Crystal & Symmetry & System & Method & Result & experiment \\
\hline
scheelite-type RbReO4 & - & +3% biaxial strain in the (100) plane & r2SCAN & unit cell dimension c 13.37 Å; density 4.818 g/cm3; avg. NN distance r_NN 1.933 Å; minimum first-shell distance around Rb 2.945 Å; maximum distance from Rb to its first-shell neighbors 3.010 Å & unstrained RbReO4 (H0_4 type, I41/a): a = 5.81, c = 13.2 Å; unstrained RbReO4 (H0_4, I41/a): density 4.99 g/cm³ \\
In2O & Imma & - & N12 & D(E) averaged from about 0.2 eV below to about 0.2 eV above E_F 0.301 states/eV per atom & - \\